First-principles data

r2SCAN meta-GGA gives titanium mercury gallium nitride (Ti4HgGaN2) (P-6m2, no. 187) a mean atoms-in-molecules (AIM) basin volume for Ti of 9.9 Å³, a mean atoms-in-molecules (AIM) basin volume for Hg of 24.2 Å³, a mean atoms-in-molecules (AIM) basin volume for Ga of 21.2 Å³ and a mean atoms-in-molecules (AIM) basin volume for N of 11.6 Å³.